{"compound": "monoclinic Bi₃ScCr₂O₁₂", "space_group": "C2/c", "method": "DFT-r2SCAN", "elastic constant (C44) [GPa]": 32.9, "elastic constant (C55) [GPa]": 31.1, "elastic constant (C66) [GPa]": 44.1, "elastic constant (C15) [GPa]": -17.1, "elastic constant (C25) [GPa]": -4.7, "elastic constant (C35) [GPa]": -18.8}